Cd-doped InP (F-43m, 6.25% of In sites substituted, 1.2×10²¹ cm⁻³), ordered neutral dopants, r2SCAN+rVV10 lattice parameters of the pristine host, spin-orbit coupling neglected by LAK on r²SCAN geometries (remark: not checked against measurements) → band velocity renormalization v/v_undoped at the Fermi surface (corrected for Brillouin-zone folding) 0.99, spectral weight retained by the unfolded band at E_F 83 %, Cd character of the band at the Fermi surface 5.2 %, replaced-atom character of the undoped band at the Fermi surface 1.7 %
Si3Ge in the P-4m2 structure with 6.25% substitution of Ge by Bi (7.5×10²⁰ cm⁻³), ordered alloy, periodically repeated neutral dopants, lattice constants fixed at the undoped r2SCAN values, no SOC by TASK on r²SCAN geometries (remark: not checked against measurements) → band velocity renormalization v/v_undoped at the Fermi surface (corrected for Brillouin-zone folding) 1.01, spectral weight retained by the unfolded band at E_F 82 %, Bi character of the band at the Fermi surface 8.0 %, replaced-atom character of the undoped band at the Fermi surface 1.6 %
Zn-doped InAs (F-43m, 2.8×10²⁰ cm⁻³, 1.56% of In sites substituted), ordered neutral dopants, r2SCAN+rVV10 lattice parameters of the pristine host, spin-orbit coupling neglected by LAK on r²SCAN geometries (remark: not checked against measurements) → band velocity renormalization v/v_undoped at the Fermi surface (corrected for Brillouin-zone folding) 0.98, spectral weight retained by the unfolded band at E_F 98 %, Zn character of the band at the Fermi surface 1.0 %, replaced-atom character of the undoped band at the Fermi surface 0.4 %
InGaZnO4 (R3m) with Al on 4% of the Ga sites (4.9×10²⁰ cm⁻³), crystal with Ga and Zn in separate layers, periodic array of neutral dopants, at the undoped r2SCAN lattice, no spin-orbit coupling by DFT-r2SCAN (remark: not checked against measurements) → CB velocity ratio (doped/undoped, corrected for zone folding, at the E_F expected for 1 e⁻ per dopant) 0.99, Bloch character of the unfolded conduction band at the filling level for one electron per dopant atom 100 %, Al contribution to the conduction band at the energy reached by filling it with one electron per dopant 0.2 %, CB weight on replaced host atom (undoped, at E_F for n = N_dopant) 0.6 %
InGaZnO4 (R3m) with Ti on 6.25% of the Zn sites (7.7×10²⁰ cm⁻³), crystal with Ga and Zn in separate layers, periodic array of neutral dopants, at the undoped r2SCAN lattice, no spin-orbit coupling by LAK on r²SCAN geometries (remark: not checked against measurements) → band velocity renormalization v/v_undoped at the Fermi surface (corrected for Brillouin-zone folding) 0.93, spectral weight retained by the unfolded band at E_F 89 %, Ti character of the band at the Fermi surface 6.1 %, replaced-atom character of the undoped band at the Fermi surface 0.5 %
InP (F-43m) with Te on 1.56% of the P sites (3.1×10²⁰ cm⁻³), periodic array of neutral dopants, at the undoped r2SCAN+rVV10 lattice, no spin-orbit coupling by LAK on r²SCAN geometries (remark: not checked against measurements) → band velocity renormalization v/v_undoped at the Fermi surface (corrected for Brillouin-zone folding) 1, spectral weight retained by the unfolded band at E_F 98 %, Te character of the band at the Fermi surface 0.9 %, replaced-atom character of the undoped band at the Fermi surface 0.6 %
Si3Ge in the P-4m2 structure with 2.08% substitution of Ge by As (2.5×10²⁰ cm⁻³), ordered alloy, periodically repeated neutral dopants, lattice constants fixed at the undoped r2SCAN values, no SOC by LAK on r²SCAN geometries (remark: not checked against measurements) → band velocity renormalization v/v_undoped at the Fermi surface (corrected for Brillouin-zone folding) 0.99, spectral weight retained by the unfolded band at E_F 91 %, As character of the band at the Fermi surface 4.0 %, replaced-atom character of the undoped band at the Fermi surface 0.9 %
B-doped 4H-SiC (P6₃mc, 1.3×10²¹ cm⁻³, 2.78% of Si sites substituted), charge-neutral periodic doping, hexagonal site bonded to 4 carbon atoms, cell fixed to the undoped r2SCAN lattice, dopant site symmetry 3m, no spin-orbit interaction by DFT-r2SCAN (remark: not checked against measurements; another form is close in energy, and other methods may prefer it) → band velocity renormalization v/v_undoped at the Fermi surface (corrected for Brillouin-zone folding) 1.01, spectral weight retained by the unfolded band at E_F 88 %, B character of the band at the Fermi surface 2.0 %, replaced-atom character of the undoped band at the Fermi surface 0.7 %